Simulation summary

Q: What does DFT (r2SCAN) give for interstitial Ni in 3C-SiC (space group F-43m) (neutral)?
A: The interatomic separation r(Ni-C) for the 4 C atoms closest to Ni is 1.98 Å, the force constant k of the Ni–C stretch (4 nearest C atoms) is 9.6 eV/Å², the interatomic separation r(Ni-Si) for the 6 Si atoms closest to Ni is 2.26 Å and the force constant k of the Ni–Si stretch (6 nearest Si atoms) is 4.7 eV/Å².